Simulation summary

HSE06 predicts that BiMg2VO6 (Pnma, No. 62) has an atomic volume of 13 Å³ per atom.